water-induced Al–O bond scission in aqueous AlCl2(H2O)-OAl(OH)2(H2O) (a molecular model of Al2O3), 3 further explicit waters, in pure water, hydrolysis by PBE0-D3(BJ)/SMD//B3LYP-D4 (remark: this method missed its lab check; includes the metal's uptake of water; the metal may hold too few waters; forms with a further bridge, which can be much lower, were left out) → Gibbs free energy of the reactant complex relative to the separated reactants at 25 °C -36.2 kJ mol⁻¹, relative Gibbs free energy of the Al–O cleavage TS at 25 °C (separated reactants = 0) 17.6 kJ mol⁻¹, relative Gibbs energy of the post-reaction complex (25 °C, separated reactants as zero) -20.1 kJ mol⁻¹
OH⁻-mediated Al–N bond scission in the AlN model cluster Al(OH)2(H2O)-NH2 in water, 3 further explicit waters, etchant at 1 mol/L, hydrolysis by ωB97M-V/C-PCM//B3LYP-D4 (remark: this method missed its lab check; includes the metal's uptake of water; the metal may hold too few waters) → Gibbs free energy of the reactant complex relative to the separated reactants at 25 °C -21.1 kJ mol⁻¹, relative Gibbs free energy of the Al–N cleavage TS at 25 °C (separated reactants = 0) -24.6 kJ mol⁻¹, relative Gibbs energy of the post-reaction complex (25 °C, separated reactants as zero) -42.0 kJ mol⁻¹
Si–N bond cleavage in Si(CH2SiH3)(OH)2-NHSiH3 (SiCN cluster model) by HF2⁻ and NH4⁺ in aqueous solution, 3 further explicit waters, etchant at 1 mol/L, its parts already together, associative path by LC-ωPBE-D3(BJ)/SMD//B3LYP-D4 (remark: this method missed its lab check) → Gibbs free energy of the reactant complex relative to the separated reactants at 25 °C 13.6 kJ mol⁻¹, Gibbs free energy of the first transition state (Si-F bond formation) relative to the separated reactants at 25 °C 60.5 kJ mol⁻¹, ΔG_IM relative to the sum of the isolated reactants (adduct intermediate, T = 25 °C) 9.8 kJ mol⁻¹, free energy of the second transition state (Si–N bond breaking) relative to the isolated reactants at 25 °C 18.1 kJ mol⁻¹, relative Gibbs energy of the post-reaction complex (25 °C, separated reactants as zero) -19.7 kJ mol⁻¹
Mo–N bond-breaking step in wet etching of surface-oxidized molybdenum nitride by aqueous HF with H3O⁺ (MoO2(OH)-NHMoO2OH cluster), 3 further explicit waters, etchant at 1 mol/L, its parts already together, a path on which the metal first binds the new group by ωB97M-V/C-PCM//B3LYP-D4 (remark: this method missed its lab check; includes the metal's uptake of water; the metal may hold too few waters; forms with a further bridge, which can be much lower, were left out) → Gibbs free energy of the reactant complex relative to the separated reactants at 25 °C -43.7 kJ mol⁻¹, first transition-state free energy with respect to infinitely separated reactants (molybdenum–fluorine bond formation and hydrogen transfer, 25 °C) -3.1 kJ mol⁻¹, Gibbs energy with respect to the infinitely separated reactants of the intermediate with the bond intact and a new group other than water coordinated to the metal at 25 °C -85.2 kJ mol⁻¹, free energy of the second transition state (Mo–N bond breaking) relative to the isolated reactants at 25 °C -48.2 kJ mol⁻¹, relative Gibbs energy of the post-reaction complex (25 °C, separated reactants as zero) -144.8 kJ mol⁻¹